[Ir(OH)3(H2O)3] species in an aqueous medium, octahedral, singlet / B3LYP-D4/C-PCM with no outer waters / d(Ir–OH) 2.012 angstrom / Ir–O distance to the aqua ligand 2.145 angstrom